BaLaNiS3 (Cmcm, no. 63) was studied in r2SCAN+rVV10 shifted to the HSE06 gap, where its index of refraction for a-polarized light (589 nm) equals 2.52, its refractive index along the b axis at 589 nm equals 2.43 and its c-axis refractive index at 589 nm equals 2.62.
Within r2SCAN+U shifted to the HSE06 gap, Ca(VO)2(PO4)2·4H2O (P1, no. 1) is found to have a n(589 nm) at 29° from the a axis of 1.68, a refractive index n at 29° from [010] (λ = 589 nm) of 1.68 and an index of refraction at 589 nm almost perpendicular to the ab-plane of 1.82.
KScSnBr6 (P-31c) was studied in r2SCAN+rVV10 shifted to the HSE06 gap, where its real part of the refractive index at 589 nm with the electric field perpendicular to c equals 2.10 and its c-axis refractive index at 589 nm equals 1.96.
Within r2SCAN+rVV10 shifted to the HSE06 gap, C12H18N4O6 (P2_1/c, no. 14) is found to have a n(589 nm) at 37° from the a axis of 1.58, a refractive index along the b axis at 589 nm of 1.90 and a refractive index n for 589 nm light polarised at 44° to the c axis of 2.09.